DFT results

We ran r²SCAN+rVV10 on Sb_3 supported on non-terminated Si(100) with a p(2×2) buckled-dimer structure (most stable three-dimensional or standing geometry) and found that its shortest Sb-Sb distance within the cluster is 2.82 Å, its shortest distance to a surface Si atom is 2.67 Å, its net Hirshfeld spin moment on the cluster is 0.8 μB and its adhesion energy against the free cluster frozen in this shape (positive if bound) is 5.53 eV.